Simulation summary

At the CCSD(T)//ωB97X-D3(BJ) level, the gas-phase dissociative electron attachment e⁻ + HfCl(NMe2) → Hf(NMe2) + Cl⁻ (remark: not checked against measurements; the spin-orbit correction may lower a closed shell slightly too much) shows a thermochemical threshold energy at 0 K of 1.75 eV.

According to PBEsol ΔSCF on r2SCAN+rVV10 geometries, a Si atom (in F3Si; bonded to 3 F, and to Ru of the surface) of reacted SiF4 (split into F3Si (on Ru) and F (on Al and Ru)) on clean (110)-oriented RuAl surface (adsorbed at a surface density of 1.00 × 10¹⁴ per cm²) (remark: not checked against measurements; other products may be lower) has a core-level Si 2p3/2 binding-energy shift (relative to Si bonded to 4 F in gaseous SiF4, after adding the adsorbate-free surface's work function) of -5.51 eV.

According to PBEsol, anti-site disordering in trigonal Ni2Al3 (P-3m1, no. 164) (chemical long-range order 0.00 on a scale from 0 for random to 1 for ordered) (remark: the lattice partly rebuilt itself on relaxing; a cell changed shape, which a film might not allow) has a root-mean-square displacement of the atoms from their lattice sites of 1.17 Å and a largest principal strain against the perfect crystal at equal volume (in any cell, uncertain by up to 2 points) of 3.9 %.

According to ωB97M-V/C-PCM//B3LYP-D4, Si–N bond scission by H3PO4 in water for the SiH2(NH2)–NHSiH3 cluster model of H-rich SiN_x or polysilazane (explicit solvation by 3 further H2O, 1 mol dm⁻³ etchant, by an associative mechanism) (remark: this method missed its lab check; the change with temperature is unreliable; probably overstates the barrier, as another protonated group would leave first; ωB97M-V's Si-N barriers are far below those from measured etch rates) has a log10 of the Eyring rate per bond in s⁻¹ (80 °C, 1 mol/L of etchant) of 6.0 and a log10 of the Eyring rate per bond in s⁻¹ (160 °C, 1 mol/L of etchant) of 7.2.